DFT results

Nb4MoAl in P4/mmm; PBEsol; formation energy: -0.11 eV per atom
Y2HfTiN2O4 in C2; r2SCAN; formation energy: -3.02 eV per atom
CdZnSeTe in R3m; LDA (remark: doubtful: it includes the strain energy of another functional's geometry); formation energy: -0.41 eV per atom
Zn4SSe2Te in R3m; PBEsol; formation energy: -0.60 eV per atom
anatase TiO2 in I41/amd; vdW-DF-cx; formation energy: -3.39 eV per atom; vs experimental value: formation enthalpy = -218.1 kcal/mol (anatase, 298 K)
HfMn2S6 in P-3m1; LDA (remark: doubtful: it includes the strain energy of another functional's geometry); formation energy: -0.90 eV per atom
KAg2PSe4 in I-42m; optPBE-vdW; formation energy: -0.39 eV per atom
AlSiP in R3m; revTPSS (remark: doubtful: it includes the strain energy of another functional's geometry); formation energy: -0.34 eV per atom
K2Pd2PtTe4 in C2/m; PBEsol; formation energy: -0.57 eV per atom
Ag2GaBS4 in I-4; HSE06 (remark: doubtful: it includes the strain energy of another functional's geometry); formation energy: -0.47 eV per atom
RbK3Na2P2 in P3m1; r2SCAN; formation energy: -0.39 eV per atom
gallium vanadate (GaVO4) in I-4; RPA@r2SCAN (remark: doubtful: it includes the strain energy of another functional's geometry); formation energy: -2.14 eV per atom